Task: estimate the PBEsol+DMFT result for RuTa (Cmmm, no. 65).
Answer: maximum PM-phase persistent d-shell moment 0.069 μB, largest instantaneous d-shell moment m_inst 1.500 μB and quasiparticle mass renormalization 1.067

Task: estimate the PBEsol+DMFT result for CdAuNiSr (R3m, no. 160).
Answer: maximum PM-phase persistent d-shell moment 0.114 μB, largest instantaneous d-shell moment m_inst 0.898 μB and quasiparticle mass renormalization 1.275

Task: estimate the PBEsol+DMFT result for Zn2Co2Ge (P-3m1, no. 164).
Answer: maximum PM-phase persistent d-shell moment 0.170 μB, largest instantaneous d-shell moment m_inst 1.351 μB and quasiparticle mass renormalization 1.369

Q: What does PBEsol+DMFT give for Ti2GaAl3 (R-3m)?
A: The maximum PM-phase persistent d-shell moment is 0.129 μB and the largest instantaneous d-shell moment m_inst is 1.651 μB.